DFT results

PBEsol on r²SCAN geometries predicts that Re solute in Hf (#194) (remark: the same calculation in r2SCAN missed its lab check on differences between solutes) has an equilibrium vacancy-mechanism diffusion activation energy Q, measured from its lowest-energy site of 3.11 eV.